First-principles data

titanium sulfide TiS (#194), uniaxial strain ε = +0.8% along [0001] by DFT-LDA -> near-Fermi-level density of states (DOS, window half-width ≈ 0.2 eV) 0.541 states/eV per atom
ZnGeO3 (C2/c), +3.6% uniaxial strain along [001], other dimensions held by DFT (PBE) -> energy relative to the unstrained structure 6.690 meV/atom, uniaxial tensile stress (negative in compression) 5.002 GPa
CuPt-ordered GaP₀.₅As₀.₅ by MACE-MPA-0 (machine-learned potential) -> bulk modulus 75 GPa
InAlCO (#156), (0001) plane strained biaxially by +1.2% by WC (remark: doubtful: the average over energy may be far from the value at the Fermi level itself, and can even change the other way) -> near-Fermi-level density of states (DOS, window half-width ≈ 0.2 eV) 0.139 states/eV per atom
ordered Ga₀.₅Al₀.₅Bi (#115), shear strain of +4.5% between the [100] and [001] directions by SevenNet-0 (machine-learned potential) (remark: without LO-TO splitting) -> top zone-centre optical mode 257 cm⁻¹
BaCa₂Bi₂ intermetallic (#164) by DFT (PBE) -> cell volume per atom 42 Å³/atom
NaCd (Pmmn) by PW91 -> near-Fermi-level density of states (DOS, window half-width ≈ 0.2 eV) 0.429 states/eV per atom
PtNiGeSi (#11), shear strain of +6.75% between the [001] and [010] directions by SevenNet-l3i5 (machine-learned potential) -> energy relative to the unstrained structure 4.024 meV/atom, shear stress τ 1.393 GPa